DFT results

DFT-PBE predicts that P substituting for O (4-fold site) in hexagonal La2O3 (P-3m1) (1 in 18) has a total spin magnetic moment of the cell of 1 μB and a maximum local spin moment of 0.420 μB.

DFT-HSE06 predicts that the F<sub>i</sub><sup>0</sup> defect in cuprite (cuprous oxide) (supercell of 24 atoms) (remark: doubtful) has a calculated max. energy gap near E<sub>F</sub> of 1.034 eV and a total spin magnetic moment of the cell of 0.999 μB. Experimentally, undoped Cu2O (cuprite, Pn-3m) has a band gap of 2.17 eV.